Calculated properties

rhombohedral Bi2InO6Sc (R3) by DFT (r2SCAN) => elastic tensor component C15 3.3 GPa
orthorhombic Ni11O13Zn2 (Immm) by r2SCAN+U => elastic tensor component C11 340 GPa, elastic tensor component C12 129 GPa, elastic tensor component C13 157 GPa, elastic tensor component C22 373 GPa, elastic tensor component C23 129 GPa, elastic tensor component C33 342 GPa
La2PtZnIn (P21/m) by DFT (r2SCAN) => elastic tensor component C44 31.4 GPa, elastic tensor component C55 31.0 GPa, elastic tensor component C66 31.4 GPa, elastic tensor component C15 4.0 GPa, elastic tensor component C25 6.3 GPa, elastic tensor component C35 2.5 GPa
BaGd2PdO5 (P4/mbm) by DFT (r2SCAN) => elastic tensor component C11 211 GPa, elastic tensor component C12 116 GPa, elastic tensor component C13 85.9 GPa, elastic tensor component C33 278 GPa, elastic tensor component C44 60.2 GPa, elastic tensor component C66 76.6 GPa
trigonal CPSb2Ti4 (P-3m1) by DFT (r2SCAN) => elastic tensor component C11 152 GPa, elastic tensor component C12 141 GPa, elastic tensor component C13 104 GPa, elastic tensor component C33 216 GPa, elastic tensor component C44 110 GPa, elastic tensor component C14 9.6 GPa
tetragonal Au2BaSnZn (I-4m2) by DFT (r2SCAN) => elastic tensor component C11 104 GPa, elastic tensor component C12 33.3 GPa, elastic tensor component C13 58.4 GPa, elastic tensor component C33 82.2 GPa, elastic tensor component C44 27.9 GPa, elastic tensor component C66 7.1 GPa
tetragonal Ag2AlCuTe4 (I-4) by r2SCAN+rVV10 => elastic tensor component C16 0.0 GPa
hexagonal Fe6HfP4 (P-6m2) by DFT (r2SCAN) => elastic tensor component C11 309 GPa, elastic tensor component C12 70.7 GPa, elastic tensor component C13 86.0 GPa, elastic tensor component C33 322 GPa, elastic tensor component C44 115 GPa
moschelite (HgI) (I4/mmm) by r2SCAN+rVV10 => elastic tensor component C11 17.3 GPa, elastic tensor component C12 16.9 GPa, elastic tensor component C13 13.5 GPa, elastic tensor component C33 115 GPa, elastic tensor component C44 6.9 GPa, elastic tensor component C66 16.7 GPa
triclinic CuPS5Ti (P-1) by r2SCAN+rVV10 => elastic tensor component C11 116 GPa, elastic tensor component C12 7.5 GPa, elastic tensor component C13 12.6 GPa, elastic tensor component C22 29.2 GPa, elastic tensor component C23 11.2 GPa, elastic tensor component C33 53.3 GPa
monoclinic Cu2Pd3Zr2 (C2/m) by DFT (r2SCAN) => elastic tensor component C44 90.8 GPa, elastic tensor component C55 56.6 GPa, elastic tensor component C66 75.9 GPa, elastic tensor component C15 -14.3 GPa, elastic tensor component C25 -1.2 GPa, elastic tensor component C35 11.1 GPa
monoclinic Ag2CeS4Tl2 (C2/m) by r2SCAN+rVV10 => elastic tensor component C46 3.7 GPa
trigonal La3Sb2Te (P-3m1) by r2SCAN+rVV10 => elastic tensor component C11 100 GPa, elastic tensor component C12 30.2 GPa, elastic tensor component C13 45.0 GPa, elastic tensor component C33 83.0 GPa, elastic tensor component C44 49.6 GPa, elastic tensor component C14 21.4 GPa
Ba2Sr3Ge3Si4 (P-62m) by DFT (r2SCAN) => elastic tensor component C11 91.9 GPa, elastic tensor component C12 28.8 GPa, elastic tensor component C13 22.6 GPa, elastic tensor component C33 93.6 GPa, elastic tensor component C44 29.3 GPa
triclinic Ca2Li2O13Si5 (P-1) by DFT (r2SCAN) => elastic tensor component C11 175 GPa, elastic tensor component C12 46.5 GPa, elastic tensor component C13 38.8 GPa, elastic tensor component C22 133 GPa, elastic tensor component C23 34.8 GPa, elastic tensor component C33 199 GPa
monoclinic BaSr3Zn2 (C2/m) by DFT (r2SCAN) => elastic tensor component C46 -0.8 GPa